Simulation summary

Calculations on the (110) face of ordered Mg0.75Zn0.25Au (P4/mmm) (thickness t = 11.5 Å) with r²SCAN yield a surface energy γ of 0.90 J m⁻².

Calculations on the (110) face of Pb3Se3SnTe (P4mm) (thickness t = 12.6 Å) with HISS yield a calculated lowest direct bandgap of 0.876 eV.

With GGA-PBEsol, we obtain for O12Ru2Tb3Y2 (C2/m) a calculated electronic band gap of 0.00 eV.

Calculations on the (110) surface of Si2C (I41/amd) (5.7 Å film) with HSE03 (remark: doubtful: it includes the strain energy of another functional's geometry) yield a surface energy γ of 2.30 J m⁻².

With GGA-PBEsol, we obtain for Ga substituting for B in Nb3B2 (P4/mbm) (1 in 12) a mean density of states in a window of roughly ±0.4 eV centred on EF of 0.333 states/eV per atom.

Calculations on niobium replacing molybdenum (Nb_Mo) in ordered W0.75Mo0.25S0.75Se1.25 (Pm) (sublattice concentration 1/4) with r²SCAN (remark: doubtful: it includes the strain energy of another functional's geometry) yield a substitution energy E_sub of -0.73 eV.

With HSE, we obtain for a (101) film of GaHf2Ni2 (slab thickness of about 12 Å, indexed in the ordered cell, Ni atoms nearest the surface replaced with Co) an electron work function of 3.54 eV.

Calculations on a sheet of BrHIY (R3m) (thickness 1 layer) with HSEsol (remark: doubtful) yield an electron affinity χ of 2.55 eV.

Calculations on a neutral In-on-Pd antisite (site 1 of 5) in MgPd14In (P4/mmm) (32-atom cell, from the pure elements) with r²SCAN yield a defect formation enthalpy ΔHf of -1.78 eV.

With r²SCAN, we obtain for N2YZr (P4/mmm) an atomic volume of 13.2 Å³ per atom.

With PBEsol+DMFT, we obtain for MoPtTi2 (P4/mmm) a largest long-lived d-shell local moment in the paramagnetic state of 0.093 Bohr magnetons, a largest instantaneous d-electron local moment of 1.737 Bohr magnetons and a quasiparticle mass renormalization of 1.120.

Calculations on the (100) face of IrRh3 (I4/mmm) (thickness t = 9.5 Å) with LDA yield an electron work function of 5.58 eV.